- O6PtSr2Y in P21/c: DFT-r2SCAN unscreened plasma frequency 1.35 eV, RMS Fermi velocity 1.47 ×10⁵ m/s, λ × ρ0 42.4 ×10⁻¹⁶ Ω m², minimum plasma frequency 1.26 eV, largest intraband plasma frequency 1.44 eV, ρλ product along the best axis 37.7 ×10⁻¹⁶ Ω m²
- Au2NiZr6 in P-62m: DFT-r2SCAN unscreened plasma frequency 2.96 eV, RMS Fermi velocity 2.24 ×10⁵ m/s, λ × ρ0 14.4 ×10⁻¹⁶ Ω m², minimum plasma frequency 2.19 eV, largest intraband plasma frequency 4.07 eV, ρλ product along the best axis 8.00 ×10⁻¹⁶ Ω m²
- AuBa4Pd in P4/mmm: DFT-r2SCAN unscreened plasma frequency 2.72 eV, RMS Fermi velocity 4.21 ×10⁵ m/s, λ × ρ0 29.1 ×10⁻¹⁶ Ω m², minimum plasma frequency 2.67 eV, largest intraband plasma frequency 2.81 eV, ρλ product along the best axis 28.4 ×10⁻¹⁶ Ω m²
- La3NiPt in C2/m: DFT-r2SCAN unscreened plasma frequency 2.62 eV, RMS Fermi velocity 2.85 ×10⁵ m/s, λ × ρ0 22.0 ×10⁻¹⁶ Ω m², minimum plasma frequency 2.23 eV, largest intraband plasma frequency 3.05 eV, ρλ product along the best axis 16.5 ×10⁻¹⁶ Ω m²
- CoIn4 in Im-3m: DFT-r2SCAN unscreened plasma frequency 6.55 eV, RMS Fermi velocity 9.04 ×10⁵ m/s, λ × ρ0 11.1 ×10⁻¹⁶ Ω m², transport spin polarisation 56 %
- Co2NiInN in P4/mmm: DFT-r2SCAN unscreened plasma frequency 2.53 eV, RMS Fermi velocity 2.54 ×10⁵ m/s, λ × ρ0 23.5 ×10⁻¹⁶ Ω m², minimum plasma frequency 2.45 eV, largest intraband plasma frequency 2.57 eV, ρλ product along the best axis 22.3 ×10⁻¹⁶ Ω m²
- Co2Pd6Cu in Fmmm: DFT-r2SCAN unscreened plasma frequency 5.92 eV, RMS Fermi velocity 6.21 ×10⁵ m/s, λ × ρ0 10.1 ×10⁻¹⁶ Ω m², minimum plasma frequency 5.29 eV, largest intraband plasma frequency 6.26 eV, ρλ product along the best axis 9.01 ×10⁻¹⁶ Ω m²
- Co3GeSe5 in P2/m: DFT-r2SCAN unscreened plasma frequency 1.83 eV, RMS Fermi velocity 2.96 ×10⁵ m/s, λ × ρ0 47.7 ×10⁻¹⁶ Ω m², minimum plasma frequency 1.26 eV, largest intraband plasma frequency 2.29 eV, ρλ product along the best axis 31.7 ×10⁻¹⁶ Ω m²
- Au3NiY2 in Pmm2: DFT-r2SCAN unscreened plasma frequency 4.77 eV, RMS Fermi velocity 5.34 ×10⁵ m/s, λ × ρ0 12.2 ×10⁻¹⁶ Ω m², minimum plasma frequency 4.29 eV, largest intraband plasma frequency 5.06 eV, ρλ product along the best axis 10.9 ×10⁻¹⁶ Ω m²
- PdSe3U in Pnma: DFT-r2SCAN unscreened plasma frequency 0.35 eV, RMS Fermi velocity 1.49 ×10⁵ m/s, λ × ρ0 658 ×10⁻¹⁶ Ω m², minimum plasma frequency 0.28 eV, largest intraband plasma frequency 0.38 eV, ρλ product along the best axis 556 ×10⁻¹⁶ Ω m²
- CaPt2SbSn in P21/m: DFT-r2SCAN unscreened plasma frequency 4.80 eV, RMS Fermi velocity 7.14 ×10⁵ m/s, λ × ρ0 15.9 ×10⁻¹⁶ Ω m², minimum plasma frequency 4.00 eV, largest intraband plasma frequency 5.23 eV, ρλ product along the best axis 13.1 ×10⁻¹⁶ Ω m²
- B2CY in P42/mbc: DFT-r2SCAN unscreened plasma frequency 2.09 eV, RMS Fermi velocity 3.82 ×10⁵ m/s, λ × ρ0 46.3 ×10⁻¹⁶ Ω m², minimum plasma frequency 1.72 eV, largest intraband plasma frequency 2.67 eV, ρλ product along the best axis 29.6 ×10⁻¹⁶ Ω m²
- Ba3Ag3Au2 in Cmcm: DFT-r2SCAN unscreened plasma frequency 2.59 eV, RMS Fermi velocity 4.34 ×10⁵ m/s, λ × ρ0 34.1 ×10⁻¹⁶ Ω m², minimum plasma frequency 2.45 eV, largest intraband plasma frequency 2.83 eV, ρλ product along the best axis 29.7 ×10⁻¹⁶ Ω m²
- AlAu4Ba2Si3 in P-4m2: DFT-r2SCAN unscreened plasma frequency 4.83 eV, RMS Fermi velocity 7.00 ×10⁵ m/s, λ × ρ0 15.1 ×10⁻¹⁶ Ω m², minimum plasma frequency 4.17 eV, largest intraband plasma frequency 5.13 eV, ρλ product along the best axis 13.1 ×10⁻¹⁶ Ω m²
- NbPdW in P4/nmm: DFT-r2SCAN unscreened plasma frequency 4.57 eV, RMS Fermi velocity 5.16 ×10⁵ m/s, λ × ρ0 12.7 ×10⁻¹⁶ Ω m², minimum plasma frequency 4.08 eV, largest intraband plasma frequency 4.80 eV, ρλ product along the best axis 11.2 ×10⁻¹⁶ Ω m²
- BaRhIrGa2 in I-4m2: DFT-r2SCAN unscreened plasma frequency 2.37 eV, RMS Fermi velocity 4.34 ×10⁵ m/s, λ × ρ0 43.1 ×10⁻¹⁶ Ω m², minimum plasma frequency 2.16 eV, largest intraband plasma frequency 2.47 eV, ρλ product along the best axis 41.5 ×10⁻¹⁶ Ω m²
- CaPdAl3 in Pnma: DFT-r2SCAN unscreened plasma frequency 3.72 eV, RMS Fermi velocity 5.90 ×10⁵ m/s, λ × ρ0 22.4 ×10⁻¹⁶ Ω m², minimum plasma frequency 2.69 eV, largest intraband plasma frequency 4.91 eV, ρλ product along the best axis 13.6 ×10⁻¹⁶ Ω m²
- Bi3Ca in Cmcm: r²SCAN+rVV10 unscreened plasma frequency 5.52 eV, RMS Fermi velocity 8.21 ×10⁵ m/s, λ × ρ0 15.8 ×10⁻¹⁶ Ω m², minimum plasma frequency 4.54 eV, largest intraband plasma frequency 5.95 eV, ρλ product along the best axis 13.5 ×10⁻¹⁶ Ω m²
- Pd6VY in P4/mmm: DFT-r2SCAN unscreened plasma frequency 3.23 eV, RMS Fermi velocity 4.00 ×10⁵ m/s, λ × ρ0 20.5 ×10⁻¹⁶ Ω m², minimum plasma frequency 2.55 eV, largest intraband plasma frequency 3.52 eV, ρλ product along the best axis 16.6 ×10⁻¹⁶ Ω m²
- AgBa4Ge in C2/c: DFT-r2SCAN unscreened plasma frequency 1.52 eV, RMS Fermi velocity 2.40 ×10⁵ m/s, λ × ρ0 55.8 ×10⁻¹⁶ Ω m², minimum plasma frequency 0.91 eV, largest intraband plasma frequency 1.97 eV, ρλ product along the best axis 36.4 ×10⁻¹⁶ Ω m²
- MnW4 in I4/m: DFT-r2SCAN unscreened plasma frequency 3.74 eV, RMS Fermi velocity 3.02 ×10⁵ m/s, λ × ρ0 12.8 ×10⁻¹⁶ Ω m², minimum plasma frequency 3.66 eV, largest intraband plasma frequency 3.91 eV, ρλ product along the best axis 10.8 ×10⁻¹⁶ Ω m²
- Ag2CaSn2 in C2/m: DFT-r2SCAN unscreened plasma frequency 5.26 eV, RMS Fermi velocity 9.03 ×10⁵ m/s, λ × ρ0 16.7 ×10⁻¹⁶ Ω m², minimum plasma frequency 4.93 eV, largest intraband plasma frequency 5.87 eV, ρλ product along the best axis 13.2 ×10⁻¹⁶ Ω m²
- O2PdSr in Cmme: DFT-r2SCAN unscreened plasma frequency 1.79 eV, RMS Fermi velocity 2.09 ×10⁵ m/s, λ × ρ0 39.8 ×10⁻¹⁶ Ω m², minimum plasma frequency 0.67 eV, largest intraband plasma frequency 2.22 eV, ρλ product along the best axis 24.7 ×10⁻¹⁶ Ω m²
- Al12Ni in Im-3: DFT-r2SCAN unscreened plasma frequency 6.92 eV, RMS Fermi velocity 8.62 ×10⁵ m/s, λ × ρ0 9.55 ×10⁻¹⁶ Ω m²
- B2VW in Amm2: DFT-r2SCAN unscreened plasma frequency 5.72 eV, RMS Fermi velocity 5.32 ×10⁵ m/s, λ × ρ0 8.67 ×10⁻¹⁶ Ω m², minimum plasma frequency 4.93 eV, largest intraband plasma frequency 6.20 eV, ρλ product along the best axis 7.48 ×10⁻¹⁶ Ω m²
- Al3Cu2NiScTi2 in Amm2: DFT-r2SCAN unscreened plasma frequency 2.90 eV, RMS Fermi velocity 2.89 ×10⁵ m/s, λ × ρ0 18.0 ×10⁻¹⁶ Ω m², minimum plasma frequency 2.29 eV, largest intraband plasma frequency 3.60 eV, ρλ product along the best axis 11.9 ×10⁻¹⁶ Ω m²
- Co6CrMn5 in Immm: DFT-r2SCAN unscreened plasma frequency 3.13 eV, RMS Fermi velocity 3.01 ×10⁵ m/s, λ × ρ0 17.0 ×10⁻¹⁶ Ω m², minimum plasma frequency 2.99 eV, largest intraband plasma frequency 3.30 eV, ρλ product along the best axis 14.9 ×10⁻¹⁶ Ω m²
- Ge3IrNi4Y2 in P-4m2: DFT-r2SCAN unscreened plasma frequency 4.06 eV, RMS Fermi velocity 3.49 ×10⁵ m/s, λ × ρ0 11.2 ×10⁻¹⁶ Ω m², minimum plasma frequency 2.23 eV, largest intraband plasma frequency 4.71 eV, ρλ product along the best axis 8.71 ×10⁻¹⁶ Ω m²
- PtY3 in Pnma: DFT-r2SCAN unscreened plasma frequency 1.76 eV, RMS Fermi velocity 1.85 ×10⁵ m/s, λ × ρ0 32.3 ×10⁻¹⁶ Ω m², minimum plasma frequency 1.69 eV, largest intraband plasma frequency 1.84 eV, ρλ product along the best axis 28.2 ×10⁻¹⁶ Ω m²
- SrZn4Si3 in P4/mmm: DFT-r2SCAN unscreened plasma frequency 3.71 eV, RMS Fermi velocity 6.46 ×10⁵ m/s, λ × ρ0 25.7 ×10⁻¹⁶ Ω m², minimum plasma frequency 3.46 eV, largest intraband plasma frequency 3.83 eV, ρλ product along the best axis 25.3 ×10⁻¹⁶ Ω m²
- Au5MgPd6 in Cmmm: DFT-r2SCAN unscreened plasma frequency 5.22 eV, RMS Fermi velocity 7.87 ×10⁵ m/s, λ × ρ0 15.4 ×10⁻¹⁶ Ω m², minimum plasma frequency 5.16 eV, largest intraband plasma frequency 5.33 eV, ρλ product along the best axis 15.0 ×10⁻¹⁶ Ω m²
- Mg2PtSrZn in I4mm: DFT-r2SCAN unscreened plasma frequency 5.05 eV, RMS Fermi velocity 7.04 ×10⁵ m/s, λ × ρ0 14.9 ×10⁻¹⁶ Ω m², minimum plasma frequency 5.04 eV, largest intraband plasma frequency 5.05 eV, ρλ product along the best axis 14.3 ×10⁻¹⁶ Ω m²